r2SCAN+D3(BJ) predicts that Bi2Te2Se (Cm) has an average bond length from Te to its 3 closest atoms of 3.080 Å and an average bond length from Se to its 3 closest atoms of 3.003 Å.
DFT-PBEsol predicts that In2TeS (Pmn21) has an average bond length from Te to its 3 closest atoms of 2.851 Å.